Calculated properties

DD-PBE0 on HSE06 geometries gives a Fe interstitial defect in alpha-alumina (charge +1, spin 3/2, about Ci symmetry, nucleus: O with 4 Al at 1.88 to 2.04 Å and 1 Fe at 2.08 Å, 2.08 Å from the atom with the most spin, mean of 2 alike) an isotropic hyperfine parameter a for ¹⁷O of -14.6 MHz, a uniaxial hyperfine constant b of the oxygen-17 nucleus (A∥ = a + 2b) of -2.72 MHz, a C$_{Q}$(¹⁷O) of 1.79 MHz and a Voronoi spin population of the atom of 0.036 electrons.